* TlSbTe2 in P63/mmc: HSE06 with spin-orbit coupling SOC-induced band gap narrowing (HSE06) 0.17 eV